phonons alone in r²SCAN, at 300 K predicts that Nd2NiSb4 (P-4m2) has an electron mean free path λ at room temperature (r2SCAN) of 6.5 nm.

DFT (r2SCAN) gives LiYPdGe2 (I-4m2) a compression modulus of 95 GPa.

a photodiode's simulation (drift-diffusion, with HSE06's gap and AMSET on r²SCAN's bands) gives GeBrF (Pnma) (wavelength: 200, thickness: 2000, diameter: 50, bias: 3, gap: HSE06, bands: semilocal) a bandwidth (BW) as a photodiode of 0.54 GHz, a QE (λ = 200 nm) of 100 %, a bandwidth-efficiency product (BEP) of 0.54 GHz and a saturation photocurrent per unit area of 81.3 A/cm².

DFT (r2SCAN) predicts that TmCrB4 (Pbam) (without spin polarization) has a volume per atom of 9.4 Å³ per atom.

r²SCAN+rVV10 gives NaYP4O12 (Cc) an E_form of -2.68 eV/atom.

DFT (r2SCAN) gives Cu2ZrSeS2 (C2/m) an E_form of -0.98 eV/atom.

r²SCAN+U gives CrZrSbO6 (P42nm) a ρ_calc of 5.78 g/cc and an energy relative to the most stable decomposition products of 43 meV/atom.

hybrid DFT (HSE06) gives β-Li2SO4 (P21/c) a magnetic moment per atom of 0.00 Bohr magnetons per atom.

r²SCAN+rVV10 gives InSb3Te6 (P21/m) a shear elastic modulus of 15 GPa and a Young's modulus (Y) of 38 GPa.

DFT (r2SCAN) gives Ti2Nb5Mo4 (C2/m) a ρ_calc of 8.49 g/cc, an energy relative to the most stable decomposition products of 31 meV/atom, a cohesive energy of 5.90 eV/atom and an electronic DOS g(E_F) of 1.08 per eV per atom.

r²SCAN, quasi-harmonic to first order gives Cu8Ge (I4/mmm) a r2SCAN-calculated average linear thermal expansivity at room temperature of 16.5 10⁻⁶/K, a r2SCAN average linear TEC in the range 300–1000 K of 17.2 10⁻⁶/K, a mode-averaged Grüneisen parameter at room temperature calculated with the r²SCAN functional of 2.24 and a r2SCAN thermal pressure coefficient at room temperature of 7.46 MPa/K.

DFT (r2SCAN) gives CrIrO4 (I41md) a volume per atom of 10.1 Å³ per atom.

r²SCAN+rVV10 predicts that Zn5TeSe4 (I-4) has a ρ_calc of 5.45 g/cc, an energy relative to the most stable decomposition products of 10 meV/atom and a cohesive energy of 2.93 eV/atom.

DFT (r2SCAN) predicts that the (111) surface of BaGa2B2O7 (Cmcm) has a specific surface energy of 1.06 J/m^2.

DFT (r2SCAN) gives the YCo3Ni2(30-31) surface (P6/mmm) a work function Φ of 3.90 eV.

DD-r²SCANH with spin-orbit coupling predicts that AgAl3As2Te2 (P-4m2) has a calculated bandgap of 1.72 eV.

DFT (r2SCAN) predicts that ScReAl (Imma) has a compression modulus of 158 GPa.

DFT (r2SCAN) predicts that La5CuBi3 (P63/mcm) (remark: with spin-orbit coupling) has an energy relative to the most stable decomposition products of 43 meV/atom.

r²SCAN+U+rVV10 gives ScCrCl6 (P-31c) (remark: the magnetic order is undecided) a maximum magnetic moment on an individual atom of 2.74 μB, a saturation magnetic polarisation J_s of 0.00 T and an energy by which FM order is favored over the best competing order of 0.0 meV per magnetic atom.

DFT (r2SCAN) predicts that the DyFe2Si2(105) surface (I4/mmm) has a work function Φ of 3.57 eV.

DFT (r2SCAN) gives the Y2Zr3Si4(100) surface (P21/c) a specific surface energy of 1.50 J/m^2.

Boltzmann equation in r²SCAN+U predicts that MgCrF6 (R-3) has a wave-like tunneling fraction of the lattice thermal conductivity at room temperature from the Boltzmann transport equation with r2SCAN+U of 6.65 % and a mean relative phonon linewidth at room temperature (BTE, r2SCAN+U) of 2.49 %.

DFT (r2SCAN) gives Ra3Sc4O9 (R-3m) a volume per atom of 14.8 Å³ per atom.

DFT (r2SCAN) gives Ca2Pt3O8 (R-3m) a maximum directional lattice thermal conductivity at room temperature from the Boltzmann transport equation with r2SCAN of 32.26 W m⁻¹ K⁻¹.